* CsAgBr3 (I4/mmm): r2SCAN+rVV10 formation enthalpy -1.10 eV/atom
* Co₂Sr₇O₁₀ (No. 71): r2SCAN formation enthalpy -2.54 eV/atom